DFT results

subsurface interstitial B under the Al/Rh-terminated RhAl(110) surface (1.3 B atoms/nm², most stable site 2.15 to 4.3 Å deep) was studied in r2SCAN+rVV10 on rescaled rev-vdW-DF2 geometries (remark: the same calculation in rev-vdW-DF2 missed its lab check on pure metals), where its solution energy of boron with respect to gaseous BH3 less 3/2 H2 (exothermic negative) equals 2.54 eV and its E − E(B on surface) equals 2.95 eV. Within BEEF-vdW on rescaled rev-vdW-DF2 geometries, interstitial hydrogen just below the aluminum-terminated (110) surface of Al3Ta (1.4 H atoms/nm², lowest-energy site 2.15–5 Å below the surface) (remark: the same calculation in rev-vdW-DF2 missed its lab check on pure metals) is found to have a H solution energy relative to half a gas-phase H2 molecule (negative if exothermic) of 0.67 eV and an E − E(H on surface) of 0.55 eV.